Calculated properties

HSE06 with spin-orbit coupling gives zinc-blende GeSi (space group F-43m) a calculated band gap of 1.02 eV. In the lab, Si0.5Ge0.5 (alloy, amorphous) shows an optical gap of 1.45 eV (film, hydrogenated a-Si,Ge:H, about 50 at.% Ge, glow discharge, Tauc plot).
r2SCAN predicts that orthorhombic ZnLi2SiSe2S2 (space group Pmn21) has a volume of 21.1 Å³ per atom.
HSE06 gives triclinic Li5Rb27Si32 (space group P1) an energy of formation of -0.07 eV per atom.
the study of doping limits (r2SCAN, against HSE06's band edges) gives monoclinic HgCu2SiTe2S2 (space group C2) a n-type doping limit below the conduction-band bottom of 0.65 eV, a p-type doping limit above the valence-band top of -0.27 eV and a lower doping limit of -0.27 eV.